First-principles data

MoF6 adsorbed on bare Cu(111), coverage 1.14 per nm², intact by rev-vdW-DF2 → shortest F-Cu bond length between adsorbate and surface 2.15 Å